First-principles data

Within optB88-vdW//rev-vdW-DF2, Ru(acac)3* → Ru(acac)2* + acac* on Ru(10-11) (acac: acetylacetonate) (remark: this method puts whole depositions too far uphill; close to its periodic image, so may depend on the cell's size) is found to have a reaction energy with each species adsorbed separately of -0.61 eV.

Within r2SCAN+rVV10//rev-vdW-DF2, the reaction CH3C(O)CHC(CH2)O* → CH3CCHC(CH2)O* + O* on Mo(321) (remark: not checked against measurements) is found to have a reaction energy with each species adsorbed separately of -1.37 eV.